Simulation summary

Q: What does transition-state theory on r2SCAN+rVV10 give for the reaction Ga-O + NH3 → Ga-NH2 + H-O of one molecule with one Ga-O bond in a-Ga2O3 (at one 1.78 Å bond picked for a low transition state, with the attacked Ga bonded to 4 O, and the leaving O to 2 Ga at an angle of 140° to the bond) (remark: not checked against measurements; a learned potential made the glass; other bonds change too; the attacked bond doesn't fully break; no tunnelling or back reaction)?
A: The decadic logarithm of the kinetic prefactor in s⁻¹ with the zero-point vibrational term at 25 °C is 15.3, the decadic logarithm of the kinetic prefactor in s⁻¹ with the zero-point vibrational term at 400 °C is 14.1 and the decadic logarithm of the kinetic prefactor in s⁻¹ with the zero-point vibrational term at 900 °C is 13.7.

Task: estimate the transition-state theory on r2SCAN+rVV10 result for the reaction Si-CH3 + HBr → Si-Br + CH4 of one molecule with one Si-CH3 bond in porous low-k organosilicate glass (SiCOH) with two methyl groups per three Si atoms (simulated as Si27C18O45H54) (at one 1.84 Å bond picked as typical, with the attacked Si bonded to 3 O and 1 C, and the leaving C to 3 H and 1 Si at angles of 110°, 111° and 112° to the bond) (remark: not checked against measurements; the glass is a bond-switching model; no tunnelling or back reaction).
Answer: decadic logarithm of the kinetic prefactor in s⁻¹ with the zero-point vibrational term at 25 °C 11.6, log10(k/s⁻¹) at 400 °C, with the molecule already next to the bond -1.5, lg r at 400 °C (reaction frequency r per bond in s⁻¹, gas uptake equilibrated at 1 bar) -5.9, decadic logarithm of the kinetic prefactor in s⁻¹ with the zero-point vibrational term at 400 °C 12.2, log10(k/s⁻¹) at 900 °C, with the molecule already next to the bond 4.5 and lg r at 900 °C (reaction frequency r per bond in s⁻¹, gas uptake equilibrated at 1 bar) -0.9